Simulation summary

Task: estimate the PBEsol result for Ni2TiTe2 (space group P-3m1).
Answer: density 7.01 g/cm³, energy above competing phases 52 meV/atom and states at Fermi level 0.47 per eV per atom

Task: estimate the r2SCAN result for MgAl4HfN6 (space group Cm).
Answer: net moment 0.0 μB/atom

Task: estimate the r2SCAN result for Li5Ge3Sb (space group Amm2).
Answer: energy of formation -0.2 eV/atom

Task: estimate the r2SCAN+rVV10 result for rocksalt SnTe (100) (space group Fm-3m).
Answer: ionization energy 4.2 eV

Q: What does r2SCAN give for Ca4YIr (space group I4/m)?
A: The mean ε2 of the transitions between bands from 800 to 2500 nm is 31.1, the mean absorption of a small sphere in water from 700 to 1350 nm is 6.3 μm² per μm³ and the mean absorption of a small sphere in water from 400 to 700 nm is 38.1 μm² per μm³.

Task: estimate the r2SCAN result for BiSc4Si2O4 (space group I4/mmm).
Answer: density 4.80 g/cm³, energy above competing phases 85 meV/atom, cohesive energy 6.02 eV/atom and states at Fermi level 0.13 per eV per atom

Q: What does r2SCAN give for Ca3LaO4 (space group I4132)?
A: The shear modulus is 69 GPa and the Young's modulus is 172 GPa.

Task: estimate the r2SCAN result for trirutile MgSb2O6.
Answer: bulk modulus 187 GPa

Q: What does r2SCAN give for Ti2O2N (space group Pmmn)?
A: The width of the hyperbolic range of photon energy is 0.00 eV, the chroma C* is 9, the lightness L* is 51, the redness a* is 7, the yellowness b* is 5 and the least plasma energy over polarisations is 2.06 eV.

Q: What does r2SCAN give for 6H-AlAs?
A: The energy of formation is -0.6 eV/atom.
In the lab, AlAs (cubic, F-43m) shows a formation enthalpy of -116.3 kJ/mol (298 K).

Q: What does r2SCAN give for the (001) surface of MgAlB4 (space group Cmmm)?
A: The work function is 4.7 eV.

Q: What does Boltzmann equation in r2SCAN give for Mg4V2O9 (space group P-3c1)?
A: The share of the lattice thermal conductivity that is tunnelling between modes at 300 K by the Boltzmann equation in r2SCAN is 18.48 %, the ratio of the best direction's lattice thermal conductivity to the worst's at 300 K by the Boltzmann equation in r2SCAN is 1.12, the lattice thermal conductivity in its worst direction at 300 K by the Boltzmann equation in r2SCAN is 4.57 W/(m K), the mean width of the phonons, as a share of their frequency, at 300 K by the Boltzmann equation in r2SCAN is 2.92 % and the mean lattice thermal conductivity at 300 K by the Boltzmann equation in r2SCAN is 4.75 W/(m K).